With HSE06, we obtain for Zn2GaO2N (Cmc21) a computed direct band gap of 2.39 eV and a computed SOC-corrected band gap of 2.39 eV. With r²SCAN, we obtain for Tb2Pt12Si7 (P-3) a B0 of 199 GPa. With r²SCAN, we obtain for the Be_{i} defect in Zr3Ta2C5 (R-3m) a binding energy for single-Be insertion of -2.69 eV, a ΔV on adding one Be atom of 8.9 Å^3 and a change in total magnetic moment of the cell on adding one Be atom of 0.00 μB. Calculations on GaHf23N12 (Pmm2) with r²SCAN yield a crystal density of 13.05 g/cm^3, a ΔE vs. competing phases of 133 meV atom⁻¹, a cohesive energy (E_coh) of 7.00 eV/atom and a density of states at the Fermi level of 0.41 per eV per atom.